Compound  Symmetry  Theory  Computed band-gap energy [eV]
tetragonal Pt5SnGe  P4/mmm  hybrid DFT (HSE06)  0.00
cubic CaLa6Se8  Fm-3m  hybrid DFT (HSE06)  0.00
C26H28Cl2CuN4Se4  P-1  r2SCAN+rVV10  1.45
Na5Ca2Al(PO4)4  Cc  hybrid DFT (HSE06)  6.62